DFT results

compound; space group; system; functional; shortest B–P separation, defect charge +3 [Å]; shortest B–P separation, defect charge 0 [Å]; shortest B–P separation, defect charge -1 [Å]
ordered In0.25Al0.75P; P-43m; B interstitial, an ordered alloy; DD-RSH-CAM; 2.08; 1.89; 1.95